Calculated properties

indium gallium zinc oxide (space group P2/m), (V_In + Al_Zn) complex, Ga and Zn ordered in rows, charge -1, spin 1/2, on the In site with 6 O at a mean 2.19 Å, about Cs symmetry, nucleus: Ga with 5 O at 1.85 to 2.16 Å, 4.63 Å from the atom with the most spin, mean of 2 alike
functional: HSE06
remark: the isotropic part lacks core polarization
gallium-69 hyperfine parameter along the principal axis of weakest coupling: -2.36 MHz
⁶⁹Ga A-tensor eigenvalue of intermediate magnitude: -3.07 MHz
⁶⁹Ga principal hyperfine coupling constant (largest in magnitude): -3.16 MHz

beta-Ga2O3 (space group C2/m), interstitial Ga, charge +2, spin 1/2, about Cs symmetry, nucleus: Ga with 4 O at 1.82 to 2.13 Å and 1 Ga at 2.49 Å, part of the defect and with the most spin
functional: HSE06
remark: this charge is never the stable one; the isotropic part lacks core polarization
gallium-69 hyperfine parameter along the principal axis of weakest coupling: 2144 MHz
⁶⁹Ga A-tensor eigenvalue of intermediate magnitude: 2147 MHz
⁶⁹Ga principal hyperfine coupling constant (largest in magnitude): 2364 MHz

wurtzite gallium(III) nitride (space group P6₃mc), (V_Ga + F_N) complex, charge +2, spin 3/2, about Cs symmetry, nucleus: Ga with 4 N at 1.93 to 1.94 Å, 1.93 Å from the atom with the most spin, mean of 2 alike, the higher in isotropic coupling's size of 2 such
functional: HSE06
remark: a state with opposed spins is lower; the ground state is unsure; the isotropic part lacks core polarization
gallium-69 hyperfine parameter along the principal axis of weakest coupling: -35.8 MHz
⁶⁹Ga A-tensor eigenvalue of intermediate magnitude: -35.8 MHz
⁶⁹Ga principal hyperfine coupling constant (largest in magnitude): -37.0 MHz

zinc blende gallium(III) arsenide (space group F4̄3m), point defect O_As, charge 0, spin 1/2, about C3v symmetry, nucleus: Ga with 3 As at 2.46 Å, with the most spin
functional: HSE06
remark: this charge is never the stable one; the isotropic part lacks core polarization
gallium-69 hyperfine parameter along the principal axis of weakest coupling: 1645 MHz
⁶⁹Ga A-tensor eigenvalue of intermediate magnitude: 1645 MHz
⁶⁹Ga principal hyperfine coupling constant (largest in magnitude): 1871 MHz

c-elemental silicon, (V_Si + Ga_Si) complex, charge -1, spin 1, about C3v symmetry, nucleus: Ga with 3 Si at 2.39 Å, part of the defect, 3.73 Å from the atom with the most spin
functional: HSE06
remark: the isotropic part lacks core polarization
gallium-69 hyperfine parameter along the principal axis of weakest coupling: -10.3 MHz
⁶⁹Ga A-tensor eigenvalue of intermediate magnitude: -10.3 MHz
⁶⁹Ga principal hyperfine coupling constant (largest in magnitude): -20.5 MHz

cubic gallium(III) phosphide, point defect Gaᵢ, charge +2, spin 1/2, about Td symmetry, nucleus: Ga with 4 P at 2.33 to 2.47 Å and 1 Ga at 2.87 Å, 2.87 Å from the atom with the most spin, mean of 6 alike
functional: HSE06
remark: the isotropic part lacks core polarization
gallium-69 hyperfine parameter along the principal axis of weakest coupling: 125 MHz
⁶⁹Ga A-tensor eigenvalue of intermediate magnitude: 127 MHz
⁶⁹Ga principal hyperfine coupling constant (largest in magnitude): 136 MHz